Calculated properties

BeAl2SiN4 [I-42m]; r2SCAN meta-GGA; calculated smallest direct gap 4.045 eV
HfV3S5Te3 [P3m1]; r²SCAN+D3(BJ); density of states within about 0.4 eV of the Fermi level 0.413 states/eV per atom; spin polarisation near the Fermi level 24.75 %; largest spin moment on one atom 1.254 μB
Mo4AgGeC2 [P-6m2]; DFT (PBEsol); formation energy -0.03 eV per atom
Ge3TeS3Se2 [P3m1]; rev-vdW-DF2; density of states within about 0.2 eV of the Fermi level 0.316 states/eV per atom
Fe6PtPdNi2 [P4mm]; DFT (PBEsol); bulk modulus 204 GPa
FeNi2Al4 [I4/mmm]; PBEsol+DMFT; largest lasting moment of a d shell in the paramagnet 0.572 μB; largest instantaneous moment of a d shell 1.724 μB; mass enhancement of the quasiparticles 1.553
Cu2InGaS4 [I-42m]; DFT (PBEsol); calculated smallest direct gap 0.261 eV
V5Ru4Co [P4/mmm]; DFT (PBEsol); magnetic moment 0.15 μB per atom
beta-W-type Nb3In, under uniaxial strain of +1.5% in the [110] direction; HSEsol; density of states within about 0.2 eV of the Fermi level 1.025 states/eV per atom
CuS2F [C222_1]; DFT (PBEsol); volume 15.2 Å³ per atom
ScCoC [P42/mmc], spins alternating (100) planes; r2SCAN meta-GGA (remark: doubtful: it includes the strain energy of another functional's geometry); energy relative to the ferromagnetic start -20.37 meV per Co atom
Na4HgP2 [R-3m], under uniaxial strain of +1.5% in the [0001] direction; DFT-LDA; calculated smallest direct gap 0.859 eV
sulfur(IV) oxide (SO2) [Aea2], at a pressure of 6 GPa; HSE12s; calculated smallest direct gap 4.909 eV; hole mass (harmonic mean over directions) 1.348 m_e
Hf3SSeTe4 [P3m1], +1.6% biaxial strain in the (0001) plane; HSE06+D3(BJ); density of states within about 0.2 eV of the Fermi level 0.060 states/eV per atom
Sc2PSe [Pmmn], (001)-plane biaxial strain: -0.75%; PET-OMat-S (machine-learned potential); energy relative to the unstrained cell 1.235 meV/atom; mean in-plane stress, positive in tension -1.353 GPa
ordered MgSe0.125Te0.875 [Pmm2]; HISS; electron effective mass 0.23 electron masses